Calculated properties

unsupported 7-cation-layer ZrO2 (010) slab cleaved from the monoclinic P21/c phase, pristine surface by one-shot HSE06 on r²SCAN+rVV10 orbitals and geometries (remark: this method missed its lab check; the k-mesh can miss a band edge) -> bulk-referenced ionization potential (average of the two surfaces) 8.81 eV